1. β-ZrF4 (100) surface, top Zr atom (originally bonded to 6 F) carrying 3 tfac (the surface has 3 F fewer; tfac = trifluoroacetylacetonate), 1.54 nm^2 surface supercell: r²SCAN+rVV10 (remark: a state may be metastable; crowded by its periodic images) Bader charge of the Zr atom 2.92 e, total Bader charge of the ligands -1.90 e, outward displacement of the Zr atom 0.12 Å, length of the Zr atom's shortest bond to the surface 2.10 Å, number of the Zr atom's remaining bonds to the surface 5
2. β-ZrF4(100) + 1 ZrF4 unit, added Zr atom (originally bonded to 6 F) carrying 3 tfac (the surface has 3 F fewer; tfac = trifluoroacetylacetonate), 1.54 nm^2 surface supercell: r²SCAN+rVV10 (remark: crowded by its periodic images) Bader charge of the Zr atom 2.82 e, total Bader charge of the ligands -1.85 e, outward displacement of the Zr atom 0.40 Å, length of the Zr atom's shortest bond to the surface 2.11 Å, number of the Zr atom's remaining bonds to the surface 3